Simulation summary

Within LAK, Ta12RhAuSb2 [Pmm2] (remark: doubtful: it includes the strain energy of another functional's geometry) is found to have a ΔH_mix relative to Ta6RhSb (P-4m2) and Ta6AuSb (P-4m2) of -4.184 meV per atom.